DFT results

Within RPBE, diffusion of the interstitial B along the Σ3 (112)[1-10] symmetric tilt grain boundary in CsCl-type RhAl (remark: not checked against measurements) is found to have a migration barrier along [11̄0] of 1.29 eV, a migration barrier along [111̄] of 1.55 eV, a lowest activation energy for migration along the boundary minus that in the bulk of 0.70 eV and a migration barrier in the easiest direction minus the bulk's, plus the segregation energy of -1.29 eV.